Relaxed structures from a DFT study of gaseous MoCl5(thf); name: pentachloro(tetrahydrofuran)molybdenum

They can include metastable forms and fragments. An ion may have rearranged or come apart. Learned potentials proposed many of the starting structures.

The neutral form of MoCl5(thf) (4 C, 5 Cl, 8 H, 1 Mo and 1 O atoms, doublet), relaxed in ωB97X-D3(BJ):
19
pbc="F F F"
Mo 1.129 -2.136 0.23
Cl 2.167 -4.092 0.441
Cl 0.002 -2.451 2.215
Cl 2.2 -1.712 -1.766
Cl -0.702 -2.858 -0.902
Cl 2.658 -0.841 1.297
C -0.722 1.928 0.527
C -1.125 1.561 -0.903
C -0.135 0.459 -1.246
O 0.11 -0.21 0.023
C -0.41 0.571 1.136
H -1.512 2.454 1.082
H 0.179 2.563 0.523
H -2.155 1.171 -0.926
H -1.058 2.403 -1.606
H 0.829 0.846 -1.608
H -0.51 -0.294 -1.951
H 0.358 0.584 1.92
H -1.305 0.055 1.514

The cation of MoCl5(thf) (4 C, 5 Cl, 8 H, 1 Mo and 1 O atoms, charge +1, singlet), relaxed in ωB97X-D3(BJ):
19
pbc="F F F"
Mo -1.322 0.979 -1.812
Cl -2.49 1.849 -3.418
Cl 0.658 1.787 -2.477
Cl -0.86 -0.945 -2.854
Cl -3.031 -0.033 -0.779
Cl -1.517 2.704 -0.402
C 1.674 -0.812 0.992
C 0.459 -0.751 1.919
C -0.42 0.282 1.24
O -0.147 0.106 -0.198
C 1.037 -0.752 -0.382
H 2.271 -1.726 1.117
H 2.334 0.055 1.151
H -0.051 -1.726 1.962
H 0.71 -0.45 2.946
H -0.137 1.314 1.493
H -1.498 0.144 1.39
H 0.67 -1.731 -0.725
H 1.658 -0.294 -1.163

The anion of MoCl5(thf) (4 C, 5 Cl, 8 H, 1 Mo and 1 O atoms, charge -1, triplet), relaxed in ωB97X-D3(BJ):
19
pbc="F F F"
Mo 1.561 -1.637 0.883
Cl 3.015 -3.171 1.705
Cl 0.139 -1.798 2.801
Cl 2.844 -1.33 -1.113
Cl 0.131 -3.101 -0.266
Cl 2.546 0.291 1.788
C -1.245 1.721 -0.064
C -1.31 0.939 -1.379
C -0.034 0.109 -1.322
O 0.156 -0.153 0.086
C -0.698 0.678 0.903
H -2.219 2.114 0.264
H -0.543 2.566 -0.154
H -2.194 0.281 -1.391
H -1.344 1.582 -2.272
H 0.849 0.656 -1.685
H -0.087 -0.861 -1.833
H -0.083 1.078 1.72
H -1.482 0.035 1.33
